compound, system, theory, remark, Si 2p binding energy shift with respect to the same atom without the defect [eV]
SiO2-on-silicon system with (111) substrate orientation, Si atom (bonded to 1 H at 1.61 Å and 3 Si at 2.35 to 2.37 Å; bonded to the added H; 1.5 Å into the Si from the interface) at interstitial H (charge +1; 0.7 Å into the Si from the interface) in a stack, HSE06 ΔSCF, atoms' shifts narrowly missed their lab check; one small model of the interface; the frozen core made Si's shifts 12% too large in test molecules, 1.18